Within r2SCAN+rVV10, TiVS3Se [Pm] is found to have a mean bond length between the Ti site and its 6 nearest neighbours of 2.448 angstrom.

ordered TiSe1.25S0.75 [Pm, no. 6] was studied in r2SCAN+D3(BJ), where its mean bond length between the Ti site and its 6 nearest neighbours equals 2.497 angstrom.

Within rev-vdW-DF2, Mo2TiTe6 [C2/m] is found to have a mean bond length between the Ti site and its 6 nearest neighbours of 2.741 angstrom.